Compound & Symmetry & Functional & Remark & ΔEf [eV per atom] \\
\hline
MgZrSiO5 & Cc, #9 & optB88-vdW & doubtful: it includes the strain energy of another functional's geometry & -3.3 \\